DFT results

DFT-PBE run on Pt3La in Pm-3m, cubic finished: formation energy = -0.82 eV/atom
r2SCAN+rVV10 run on Rh3Os2Ti4Li2 in I4/mmm, tetragonal finished: formation energy = -0.65 eV/atom